crystal; theory; radius of the largest interstitial hole, to the nearest nucleus [Å]
Σ7 (111) twist grain boundary in fcc Ir; r2SCAN; 1.99
the Σ31 (7-32)[11-2] symmetric tilt grain boundary in CsCl-type RhAl; r2SCAN; 2.17